Computed values

According to DFT (r2SCAN), Y5ZnTe4 (I4/m) has a density of 5.88 g/cm^3, an energy above the lowest-energy combination of other phases of 17 meV atom⁻¹, a cohesive energy of the solid of 4.46 eV per atom and a DOS at the Fermi level of 0.32 per eV per atom.
According to DFT (r2SCAN), tetragonal PdY2BaO5 (No. 127) has a density of 6.67 g/cm^3, an energy above the lowest-energy combination of other phases of 7 meV atom⁻¹ and a cohesive energy of the solid of 6.12 eV per atom.